Computed values

At the PBE level, CSi2(010) (space group C2/m) (9.7 Å film) shows a DOS within ~0.2 eV of E_F of 0.234 states/eV per atom.

At the LDA level, ordered Sn0.25Si0.25Ge0.5O2 (space group P-1) shows a theoretical bandgap of 1.17 eV.

At the PBEsol level, Si3Ge2Sn(100) (space group Imm2) (8.0 Å film, hydrogen-capped) shows an E_vac − E_CBM of 3.59 eV.

According to r2SCAN, the (001) surface of Sc2TaNbO8 (space group Immm) (10.3 Å film) has an ionization potential of 7.32 eV.

At the PBE level, ordered Mg0.25Zn0.75O(11-20) (space group R3m) (4.8 Å film) shows an E_vac − E_CBM of 3.81 eV.

According to PBE, the (11-20) surface of Hg2PBr (space group R3m) (8.7 Å film) has an average nearest-neighbor distance ⟨d_NN⟩ of 2.488 Å, a distance between the top and bottom atomic planes of the slab of 7.306 Å and a shortest interatomic contact of 2.398 Å.

According to MACE-MPA-0+D3(BJ) (machine-learned potential), a sheet of Cd3ZnCl8 (space group C2/m) (1 layer) has a cleaving energy of 0.20 J m⁻².

At the LDA level, Li2VMoO4(010) (space group C2/m) (5.5 Å film) shows a DOS within ~0.2 eV of E_F of 0.288 states/eV per atom.